{"compound": "AlIr₇", "space_group": "Fm3̄m", "system": "neutral vacant Ir site (next to 12 Ir), supercell size: 32 atoms, chemical potential limit: Al-rich", "method": "PET-OMAD-S (machine-learned potential)", "formation enthalpy [eV]": 2.3}
{"compound": "Al₂Ga₄P₃Sb₃", "space_group": "Pm", "system": "neutral Al-on-Ga antisite (next to 3 P and 1 Sb), 24-atom supercell, referenced to the pure elements", "method": "PET-OMat-S (machine-learned potential)", "formation enthalpy [eV]": -0.3}
{"compound": "Y2Zn3Ge", "space_group": "Fmmm", "system": "neutral Y vacancy (next to 4 Ge and 8 Zn), 36-atom cell, from the pure elements", "method": "PET-OMat-S (machine-learned potential)", "formation enthalpy [eV]": 2.7}
{"compound": "Pt₄TiSe₅Te₅", "space_group": "P3m1", "system": "neutral native Ti interstitial, 45-atom supercell, referenced to the pure elements", "method": "r2SCAN", "remark": "doubtful: it includes the strain energy of another functional's geometry", "formation enthalpy [eV]": -1.6}
{"compound": "Ba3MgY3Se8", "space_group": "R-3m", "system": "neutral Mg-on-Se antisite (6-fold site), 30-atom cell, from the pure elements", "method": "PBEsol", "formation enthalpy [eV]": 6.1}
{"compound": "ZnPt₂MgSr", "space_group": "I4̄m2", "system": "neutral Zn-on-Mg antisite, 25-atom supercell, referenced to the pure elements", "method": "PBEsol", "formation enthalpy [eV]": 0.3}
{"compound": "Cr₂La₂C₃", "space_group": "C2/m", "system": "neutral interstitial N, 28-atom supercell, referenced to the pure elements", "method": "r²SCAN+SOC", "remark": "doubtful: it includes the strain energy of another functional's geometry", "formation enthalpy [eV]": -1.0}
{"compound": "Ag₅SrSe₄", "space_group": "Immm", "system": "neutral vacant Ag site (4-fold site), 30-atom supercell, referenced to the pure elements", "method": "MACE-MPA-0 (machine-learned potential)", "formation enthalpy [eV]": 0.9}
{"compound": "Pb₆S₂Se₃Te", "space_group": "P3̄m1", "system": "neutral vacant Se site (site 1 of 2), 48-atom supercell, referenced to the pure elements", "method": "PBEsol", "formation enthalpy [eV]": 2.1}
{"compound": "Cu₁₃Pd₂", "space_group": "P1̄", "system": "neutral vacant Cu site (site 2 of 7), supercell size: 30 atoms, chemical potential limit: Cu-rich", "method": "BEEF-vdW", "remark": "doubtful: it includes the strain energy of another functional's geometry", "formation enthalpy [eV]": 0.7}
{"compound": "In₃AuPd₄", "space_group": "P4/mmm", "system": "neutral vacant In site (site 3 of 3), 32-atom supercell, referenced to the pure elements", "method": "PBEsol", "remark": "doubtful", "formation enthalpy [eV]": 1.4}
{"compound": "MgHf4S8", "space_group": "C2/m", "system": "neutral S vacancy (site 1 of 3), 26-atom cell, from the pure elements", "method": "r2SCAN", "formation enthalpy [eV]": 4.5}
{"compound": "SnGe₈Si₃", "space_group": "Cm", "system": "neutral vacant Si site (next to 3 Ge and 1 Si), 24-atom supercell, referenced to the pure elements", "method": "PET-OMat-S (machine-learned potential)", "remark": "doubtful: a label or description may not fit the structure that was computed", "formation enthalpy [eV]": 1.7}
{"compound": "YScAsSe", "space_group": "R3m", "system": "neutral As vacancy, 28-atom cell, from the pure elements", "method": "PBEsol", "formation enthalpy [eV]": 3.7}
{"compound": "eldfellite (FeNaS₂O₈)", "system": "neutral vacant S site, 36-atom supercell, referenced to the pure elements", "method": "LDA", "remark": "not the ground state; doubtful: it includes the strain energy of another functional's geometry", "formation enthalpy [eV]": 7.9}
{"compound": "GaAgGeSe₄", "space_group": "I4̄", "system": "neutral vacant Ga site, 56-atom supercell, referenced to the pure elements", "method": "PET-OMat-S (machine-learned potential)", "formation enthalpy [eV]": 3.0}
{"compound": "Si₃Ge₂Sn", "space_group": "Pm", "system": "neutral vacant Ge site (next to 1 Si and 3 Sn), 24-atom supercell, referenced to the pure elements", "method": "r2SCAN", "formation enthalpy [eV]": 1.6}
{"compound": "BiNa₂SbTe₄", "space_group": "P2/m", "system": "neutral Sb-on-Bi antisite, 32-atom supercell, referenced to the pure elements", "method": "PET-OMat-S (machine-learned potential)", "formation enthalpy [eV]": 0.3}
{"compound": "Bi₂NiO₆", "space_group": "Pnnm", "system": "neutral vacant Ni site, 36-atom supercell, referenced to the pure elements", "method": "HSE06", "remark": "doubtful: it includes the strain energy of another functional's geometry", "formation enthalpy [eV]": 5.5}
{"compound": "Au₂ScMgSi₂", "space_group": "P6̄m2", "system": "neutral Au-on-Sc antisite, 24-atom supercell, referenced to the pure elements", "method": "SCAN", "remark": "doubtful: it includes the strain energy of another functional's geometry", "formation enthalpy [eV]": 3.2}
{"compound": "AuCs₂Br₇", "space_group": "I4/mmm", "system": "neutral native Au interstitial, 30-atom supercell, referenced to the pure elements", "method": "PET-OMat-S (machine-learned potential)", "remark": "doubtful: the cell, or its vacuum, may be too small for this result", "formation enthalpy [eV]": 0.5}
{"compound": "Co₂SrN₂", "space_group": "I4/mcm", "system": "neutral vacant Sr site, 30-atom supercell, referenced to the pure elements", "method": "HSE06", "remark": "doubtful: it includes the strain energy of another functional's geometry", "formation enthalpy [eV]": 3.4}
{"compound": "Mo₇V₂", "space_group": "P3̄m1", "system": "neutral Mo-on-vanadium antisite, supercell size: 36 atoms, chemical potential limit: Mo-rich", "method": "PBEsol", "formation enthalpy [eV]": -0.1}
{"compound": "FeMn₄Ge₃", "space_group": "P3̄1m", "system": "neutral Fe-on-Ge antisite, 32-atom supercell, referenced to the pure elements", "method": "MACE-MPA-0 (machine-learned potential)", "formation enthalpy [eV]": 1.1}